DFT results

RPBE gives a single Ru adatom on the Co(0001) surface whose outermost layer is one-quarter Bi (remark: the adatom is metastable, as it's lower once it enters or rearranges the surface; the added element's arrangement is assumed) a distance to the closest Co atom at the energetically most favorable site of 2.43 Å, a z_ad − z_top(clean) at the lowest-energy site of 0.63 Å, a Bader charge at the lowest-energy site of -0.27 e and an absolute Hirshfeld spin moment of the adatom at its most stable site of 1.70 Bohr magnetons.